KNaPaCl6 (space group P-31c) / r²SCAN+rVV10 / band centre from the valence band top (filled shells, Cl 3p) -4.02 eV
ZrTiCu2Sn4 (space group P4mm) / r2SCAN meta-GGA / interband ε2 (3 eV) 20 / interband ε2 (5 eV) 11